{"compound": "InAuAs2", "space_group": "C2/m", "system": "(010) surface, 7.4 Å film", "method": "rMS-RPBEl", "theoretical E_gap [eV]": 0.00}
{"compound": "orthorhombic PtV2(001)", "space_group": "Fmmm, orthorhombic", "system": "5.9 Å thick film", "method": "optB88-vdW", "remark": "doubtful: it includes the strain energy of another functional's geometry", "surface energy γ [J/m2]": 3.46}